Simulation summary

We ran vdW-DF-C09 on Ag₃AuCu [C2/c, no. 15] (remark: doubtful: it includes the strain energy of another functional's geometry) and found that its energy of mixing from Au2Ag3 and Cu2Ag3 in the Immm structure is 2.514 meV/atom.